DFT (r2SCAN) run on SiC (space group P63mc), 6H polytype, in shear on (0001) along [2-1-10], other stresses relaxed finished: minimum Si–C distance at maximum stress among atoms that are neighbors in the unstrained crystal = 1.81 Å, max. Si-C interatomic distance at max. stress (zero-strain neighbor list) = 2.01 Å
DFT-PBEsol run on antipolar orthorhombic (Pbca) ZrO2, clamped to the polar phase's (101) plane at +2% biaxial strain, in its own lowest orientation (remark: not checked against measurements) finished: shortest pseudocubic lattice parameter = 5.052 Å, intermediate axis length of the pseudocubic unit cell = 5.152 Å, longest edge of the pseudocubic cell = 5.278 Å
DFT (r2SCAN) run on amorphous In-Ga-Zn oxide (In:Ga:Zn = 2:1:3), In atom (bonded to 6 O; 3.78 Å from the defect) at an O vacancy holding one H (charge -1; as H on metal; the missing O was bonded to 2 In and 1 Ga; nearest metals Ga at 2.0 Å, In at 2.4 Å, In at 2.4 Å, Zn at 3.1 Å and Ga at 3.1 Å) (remark: not checked against measurements; a learned potential made the glass; it may ionize in a larger cell; metals trap two of the electrons, and in HSE06 such forms are almost never as stable as charge +1; includes a lasting rearrangement of the glass; without the cell's charged background, about 0.2 eV higher per unit of positive charge; with the core hole its sign may differ) finished: In 1s binding energy shift in the initial-state approximation, relative to the In mean in the pristine film = -0.63 eV, initial-state In 1s core-level binding energy shift relative to the same atom in the defect-free structure = -0.39 eV
r2SCAN ΔSCF on r2SCAN+rVV10 geometries run on clean monoclinic HfO2(-111) slab, surface O atom (bonded to 2 Hf, and to C of the adsorbate; 0.1 Å above the adsorbate-free surface's top heavy atom) beside intact adsorbed hexafluorobutadiene, coverage 0.76 per nm² (remark: its lab check passed, but had no case like this; at best metastable, as a reacted form is lower) finished: O 1s core-level binding energy (CLBE, from the surface's pre-adsorption vacuum level, aligned to one measured peak) = 537.56 eV, O 1s BE shift from the substrate signal = 2.07 eV, O 1s XPS shift due to initial-state effects, measured from the substrate's own peak = 1.06 eV, O 1s XPS shift due to final-state effects, measured from the substrate's own peak = 1.01 eV
harmonic transition-state theory on r2SCAN+rVV10//rev-vdW-DF2 run on the reaction AlCl3* → AlCl2* + Cl* on Al-terminated Al3Ti(110) precovered with 17.9 Ti per nm², 1.4 nm² cell (remark: the same calculation in rev-vdW-DF2 missed its lab check on clean surfaces' barriers; the surface itself rearranges; may include the slab's own magnetism; the program warned about an electronic state; an adsorbed state may be short-lived; it may split as it lands; may be too fast, as any rise to the separated fragments isn't counted) finished: decadic logarithm of the forward rate coefficient in s⁻¹ at 200 °C = 11.3, decadic logarithm of the forward rate coefficient in s⁻¹ at 300 °C = 11.6, decadic logarithm of the forward rate coefficient in s⁻¹ at 400 °C = 11.7
hybrid DFT (HSE06) run on HZO (space group Pc, monoclinic), (W_Hf–N_O) defect complex, polar orthorhombic phase, Hf and Zr in alternate (001) planes, charge 0, spin 1/2, on the O site with 2 Hf and 1 Zr at a mean 2.11 Å, about C1 symmetry, nucleus: O with 1 W at 1.99 Å and 2 Zr at 2.06 to 2.20 Å, 1.99 Å from the atom with the most spin finished: ¹⁷O principal hyperfine coupling constant (smallest in magnitude) = 5.92 MHz, oxygen-17 hyperfine interaction tensor eigenvalue with the middle absolute value = 8.46 MHz, ¹⁷O principal hyperfine coupling constant (largest in magnitude) = -12.7 MHz, A_iso^core(¹⁷O) = 3.34 MHz
HSE06 on r2SCAN geometries run on amorphous gallium-zinc oxide (1:5 Ga:Zn), O atom (bonded to 1 Ga and 2 Zn; 2.98 Å from the defect) at an O vacancy holding one H (charge -1; as H on metal; the missing O was bonded to 1 Ga and 3 Zn; nearest metals Ga at 1.6 Å, Zn at 1.8 Å, Zn at 2.1 Å, Zn at 2.7 Å and Ga at 3.2 Å) (remark: such values missed their lab check; a learned potential made the glass; metals trap two of the electrons, and in HSE06 such forms are almost never as stable as charge +1) finished: electric quadrupole coupling constant C_Q of the O-17 nucleus = 4.99 MHz
r2SCAN+rVV10 run on α-cristobalite SiO2(101) surface with 4.9 single silanol groups per nm², band of the O-H stretch of weakly hydrogen-bonded OH bonded to Si (the higher in wavenumber of 2 such; one mode per cell) at the reacting site before the step O-SiMe3* + Sn(NMe2)4 → O-Sn(NMe2)3* + SiMe3(NMe2) (earlier: SiMe3(NMe2) binds at O-H and loses NMe2 as HNMe2), 1.6 nm² cell finished: avg. bond length (stretching bonds) = 0.964 Å, longitudinal Cartesian force constant between the bonded atoms = 48.9 eV/Å², hydrogen-to-oxygen distance in the hydrogen bond = 2.42 Å
DFT (r2SCAN) run on aluminum nitride, (C_N–Be_Al) defect complex, in its lowest form at each charge (remark: not checked against measurements) finished: lowest eigenvalue of the elastic dipole tensor in charge state 0 (positive for lattice expansion) = 0.1 eV, median of the three elastic dipole tensor eigenvalues for the defect with charge 0 (positive when the crystal tends to expand) = 1.2 eV, largest principal value of the elastic dipole tensor in charge state 0 (positive for lattice expansion) = 2.6 eV
RPBE run on Ni substituting for Cu at the (112)[1-10] symmetric tilt grain boundary in θ-CuAl2, 1.21 solute atoms per nm² (remark: not checked against measurements; may include another fault beside the boundary; a lower structure may exist) finished: segregation energy at the most favourable site relative to the corresponding bulk CuAl2 site, negative if bound = -0.27 eV
rev-vdW-DF2 run on surface dissociation step AlHCl* + * → AlCl* + H* on Al/Ru-terminated RuAl(110) finished: d(Al–H) at the transition state for the bond being cleaved = 2.45 Å, absolute value of the transition-state imaginary frequency, frozen slab = 355 1/cm, q_Bader(ads) at the TS = 0.75 e, E_ZPE(TS) − E_ZPE(IS) = -0.04 eV
RPBE//r2SCAN+rVV10 run on TiO2-terminated (001) face of tetragonal SrTiO3, bare to begin with, after each of 0.8 O per nm² is replaced by 2 F, reaction O(surface) + 2 HF(g) → 2 F(surface) + H2O(g), 1.21 nm² cell (remark: not checked against measurements) finished: coverage-averaged reaction energy, 0 → this coverage = -2.17 eV
r2SCAN with semicore states run on amorphous In-Ga-Zn-O (In:Ga:Zn = 3:2:1), O atom (bonded to 2 In and 1 Ga at 1.85 to 2.15 Å), defect-free, quenched sample 6 (remark: such values missed their lab check; a learned potential made the glass) finished: electric quadrupole coupling constant C_Q of the O-17 nucleus = 5.32 MHz
DFT (r2SCAN) run on amorphous indium-zinc oxide (1:5 In:Zn), Zn atom (bonded to 4 O; to 5 O without the defect; 2.35 Å from the defect) at an O vacancy with one H 2.6 Å away (charge +1; as H on metal; the missing O was bonded to 1 In and 3 Zn; the metals nearest to the vacant site are Zn at 2.4 Å, Zn at 2.6 Å, Zn at 2.7 Å, In at 2.9 Å and Zn at 3.1 Å) (remark: such values missed their lab check; a learned potential made the glass; includes a lasting rearrangement of the glass; the sign means little, as η is near 1) finished: ⁶⁷Zn C_Q = 18.6 MHz, asymmetry parameter η of the electric field gradient tensor = 0.96
r2SCAN+rVV10 run on initially unpassivated, dimerized germanium (100) in the buckled p(2×2) structure, after adsorbing 7.8 chlorine atoms per nm², reaction HCl(g) → Cl(surface) + 1/2 H2(g), 1.28 nm² cell (remark: this method missed its lab check on metals; a rebuilt layer, which a real surface needn't reach) finished: coverage-averaged reaction energy, 0 → this coverage = -1.02 eV
rev-vdW-DF2 run on OH on iridium(111) with a Me-amd precoverage of 2.5 per nm², 1.61 nm² cell, Me-amd: N,N'-dimethylacetamidinate finished: smallest bond length between O of the adsorbate and Ir of the surface = 2.03 Å, r(O–H) within the adsorbate = 0.98 Å
HSE06 ΔSCF on r2SCAN+rVV10 geometries run on hydroxylated α-Al2O3(0001) termination with 15.3 μ-OH/nm², C atom (in C8H17Cu2N2; bonded to 3 H and C; C-C 1.53 Å; one of 4 alike) of the adsorbed product of the step O-H* + [Cu(iPr-amd)]2 → O-Cu2(iPr-amd)* + HiPr-amd (iPr-amd = N,N'-diisopropylacetamidinato), coverage 0.73 per nm² (remark: not checked against measurements; the product may have lower forms) finished: core-level C 1s binding-energy shift (relative to C bonded to 3 H and C in gaseous [Cu(iPr-amd)]2, C-C 1.53 Å) = -0.56 eV
BEEF-vdW on rev-vdW-DF2 geometries run on bare θ-TaN(0001), ending in Ta, ordered monolayer of the phosphonic acid C6H7O3P (R-PO(OH)2 → RPO3H* + ½ H2, R = phenyl) (remark: this kind of calculation missed its lab check; at one density or more, a packing with broken molecules is lower, so the layer may not last; at one density or more, not every molecule is bonded to the surface; at one density or more, a ring has leant over, and binds through its carbons; at one density or more, a proton has passed between the heads, so the equation gives their average form; at one density or more, a packing that reacted further is lower, so the layer may not last) finished: packing density with the lowest energy per molecule among 3.36, 3.84 and 4.48 = 3.84 molecules/nm²
HSE06 on r2SCAN geometries run on amorphous indium-zinc oxide (2:1 In:Zn), In atom (bonded to 6 O; 3.86 Å from the defect) at an O vacancy (charge +2; the missing O was bonded to 4 In; nearest metals In at 2.1 Å, In at 2.3 Å, In at 2.5 Å, In at 2.6 Å and In at 3.3 Å) (remark: such values missed their lab check, which had only other elements; a learned potential made the glass; the sign means little, as η is near 1) finished: ¹¹⁵In C_Q = 204 MHz
r2SCAN ΔSCF on r2SCAN+rVV10 geometries run on pristine Mo(110), surface Mo atom (bonded to H and 10 Mo, and to C of the adsorbate; level with the adsorbate-free surface's top heavy atom) beside intact adsorbed MgCp2, coverage 0.89 per nm² (remark: its lab check passed, but had no case like this; partly dissociated, with a bond stretched by over 18%) finished: Mo 3d5/2 BE (vs. EF, one-point calibration to experiment) = 227.71 eV, Mo 3d5/2 BE shift from the substrate signal = -0.19 eV, Mo 3d5/2 XPS shift due to initial-state effects, measured from the substrate's own peak = -0.12 eV, Mo 3d5/2 XPS shift due to final-state effects, measured from the substrate's own peak = -0.07 eV
DFT (r2SCAN) run on hafnium diboride (space group P6/mmm, hexagonal), vacancy-assisted Fe migration, on Hf's site, paired with a vacancy of Hf (remark: this method missed its lab check; may not be converged with the cell's size; an upper bound) finished: Ea for diffusion at constant cv = 5.15 eV
PBEsol ΔSCF on r2SCAN+rVV10 geometries run on Si(111)-2×2 with adatoms plus rest atoms, clean, Cl atom (in ClH2Si; bonded to Si) of reacted SiH2Cl2 (split into ClH2Si (on Si) and Cl (on Si)), coverage 0.65 per nm² (remark: its lab check passed, but had no case like this; the real surface's full reconstruction is left out; other products may be lower) finished: Cl 2p3/2 core-level binding energy (CLBE, from the surface's pre-adsorption vacuum level, aligned to one measured peak) = 204.40 eV
r2SCAN with HSE06 band edges run on C-type dysprosia, Na_i, with the pure elements as reservoirs (remark: a lower state may be missing; the guest's 4f shell is frozen; not checked against measurements) finished: energy of defect formation with the Fermi level at the gap centre = 0.36 eV
RPBE at r2SCAN's lattice run on gallium(III) nitride, (F_i–B_Ga) defect complex, charge 0, C1 but nearly Cs symmetry, local vibrational mode: the highest of 7, shared by the defect's B and F finished: harmonic frequency = 1035 1/cm